Simulation summary

crystal	space group	method	remark	B/G	longitudinal sound velocity v_L [km/s]	v_t [km/s]	Debye-averaged speed of sound [km/s]	Debye temp. [K]	amorphous limit of the lattice thermal conductivity [W/m·K]
orthorhombic Y2RuIrGa	Imm2	DFT (r2SCAN)	metallic, and in good metals electrons carry most of the heat	3.32	4.43	2.05	2.31	254	0.64
Ba2InGa3Ge4	P-4m2	DFT (r2SCAN)	metallic, and in good metals electrons carry most of the heat	2.99	3.52	1.69	1.90	196	0.46
monoclinic C7H15NO3	P2_1	r2SCAN+rVV10	-	2.65	4.21	2.11	2.37	359	1.2
orthorhombic Sc6Zn5Al	Cmmm	DFT (r2SCAN)	metallic, and in good metals electrons carry most of the heat	1.61	5.68	3.31	3.67	412	0.97
triclinic BaGa2SiS6	P1	DFT (r2SCAN)	-	1.84	4.22	2.37	2.64	275	0.61
orthorhombic MgIrCu	Imma	DFT (r2SCAN)	metallic, and in good metals electrons carry most of the heat	2.46	4.83	2.48	2.77	335	0.89
Fe13Ga3	Amm2	DFT (r2SCAN)	metallic, and in good metals electrons carry most of the heat	2.42	5.47	2.82	3.16	410	1.2
orthorhombic CoNi3	Pmm2	DFT (r2SCAN)	metallic, and in good metals electrons carry most of the heat	2.59	6.05	3.05	3.42	464	1.4
rhombohedral ordered Hg0.5Zn0.5Te	R3m	r2SCAN+rVV10	-	2.65	3.19	1.60	1.80	170	0.36
monoclinic Ag2SnF6	P2_1/c	DFT (r2SCAN)	-	3.36	2.29	1.06	1.19	139	0.38
NiPt3Zn4	I4/mmm	DFT (r2SCAN)	metallic, and in good metals electrons carry most of the heat	2.76	4.50	2.23	2.50	312	0.87
hexagonal ordered Sr0.5Ca0.5Au2	P6/mmm	DFT (r2SCAN)	metallic, and in good metals electrons carry most of the heat	3.68	2.87	1.28	1.45	149	0.36